{"compound": "gas-phase protolysis Co(acac)2 + HCOOH → Co(HCOO)(acac) + Hacac", "system": "Hacac: acetylacetone (enol), acac: acetylacetonate", "method": "ωB97X-D3(BJ)", "length of the newly formed Co–O bond in the first product [angstrom]": 2.06, "Mayer bond order (MBO) of the newly formed Co–O bond in the first product": 0.93, "net atomic charge of Co in the first product by Hirshfeld partitioning [e]": 0.47, "distance between the newly bonded H and O atoms in the second product [angstrom]": 1.01, "Mayer bond order (MBO) of the newly formed H–O bond in the second product": 0.86}
{"compound": "the gas-phase oxygen transfer Co(CO)2(NO) + N2O → CoO(CO)2(NO) + N2", "method": "ωB97X-D3(BJ)", "remark": "spin-contaminated; a species has a lower, rearranged form", "length of the newly formed Co–O bond in the first product [angstrom]": 1.67, "Mayer bond order (MBO) of the newly formed Co–O bond in the first product": 1.61, "net atomic charge of Co in the first product by Hirshfeld partitioning [e]": 0.15}
{"compound": "gaseous CoOI2⁻", "system": "quintet, anion of: diiodooxocobalt", "method": "ωB97X-D3(BJ)", "internuclear separation R(Co–O) [angstrom]": 1.640, "distance between the central Co atom and a coordinating I atom [angstrom]": 2.551, "I–Co–I angle [degrees]": 119, "I-Co-O bond angle [degrees]": 121}
{"compound": "product complex of the gas-phase ligand exchange Co(acac)2 + AlH3 → CoH(acac) + AlH2(acac)", "system": "quartet; acac: acetylacetonate", "method": "ωB97X-D3(BJ)", "scissile Co–O bond distance [angstrom]": 3.05, "Mayer bond order of the reaction's scissile Co–O bond": 0.00, "scissile Al–H bond distance [angstrom]": 3.80, "Mayer bond order of the reaction's scissile Al–H bond": 0.00, "cobalt–hydrogen distance for the bond that the reaction forms [angstrom]": 1.59, "bond order (Mayer) of the Co–H bond formed on going from reactants to products": 0.98}
{"compound": "intermediate of the gas-phase ligand exchange Co(acac)2 + BH3 → CoH(acac) + BH2OC(CH3)(CHC(CH3)(O))", "system": "quartet, with both the old and the new bonds; acac: acetylacetonate", "method": "ωB97X-D3(BJ)", "scissile Co–O bond distance [angstrom]": 2.02, "Mayer bond order of the reaction's scissile Co–O bond": 0.60, "scissile B–H bond distance [angstrom]": 1.28, "Mayer bond order of the reaction's scissile B–H bond": 0.71, "cobalt–hydrogen distance for the bond that the reaction forms [angstrom]": 1.82, "bond order (Mayer) of the Co–H bond formed on going from reactants to products": 0.30}
{"compound": "gaseous Co(O)H2⁻", "system": "triplet, anion of: dihydridooxocobalt", "method": "ωB97X-D3(BJ)", "remark": "a ground state's spin is unsure", "internuclear separation R(Co–O) [angstrom]": 1.617, "center-to-ligand d_min(Co–H) [angstrom]": 1.482, "center-to-ligand d_max(Co–H) [angstrom]": 1.634, "H–Co–H angle [degrees]": 102, "minimum bond angle θ(H–Co–O) [degrees]": 103, "max. bond angle H-Co-O [degrees]": 154}
{"compound": "gaseous Co(acac)2⁻", "system": "triplet, anion of: bis(acetylacetonato)cobalt", "method": "ωB97X-D3(BJ)", "remark": "a ground state's spin is unsure", "distance between the central Co atom and a coordinating O atom [angstrom]": 2.053, "smallest ∠(O–Co–O) [degrees]": 90, "θ_max(O–Co–O) [degrees]": 180}
{"compound": "gas-phase reaction CoCp(CO)2 + C6H5OH → Co(OC6H5)(CO)2 + CpH", "system": "second reactant: a molecular model of a phenolic hydroxyl; surface modeled: an oxidised carbon mask, or a resist", "method": "ωB97X-D3(BJ)", "remark": "a ground state's spin is unsure", "length of the newly formed Co–O bond in the first product [angstrom]": 1.84, "Mayer bond order (MBO) of the newly formed Co–O bond in the first product": 0.71, "net atomic charge of Co in the first product by Hirshfeld partitioning [e]": 0.23}
{"compound": "gaseous CoOCl⁺", "system": "quartet, cation of: chlorooxocobalt", "method": "ωB97X-D3(BJ)", "remark": "a ground state's spin is unsure", "internuclear separation R(Co–O) [angstrom]": 1.553, "internuclear separation R(Co–Cl) [angstrom]": 2.007, "Cl-Co-O bond angle [degrees]": 108}
{"compound": "gaseous CoOI", "system": "name: iodooxocobalt", "method": "ωB97X-D3(BJ)", "internuclear separation R(Co–O) [angstrom]": 1.617, "internuclear separation R(Co–I) [angstrom]": 2.443, "I-Co-O bond angle [degrees]": 180}
{"compound": "gaseous CoOI⁻", "system": "quartet, anion of: iodooxocobalt", "method": "ωB97X-D3(BJ)", "internuclear separation R(Co–O) [angstrom]": 1.660, "internuclear separation R(Co–I) [angstrom]": 2.520, "I-Co-O bond angle [degrees]": 180}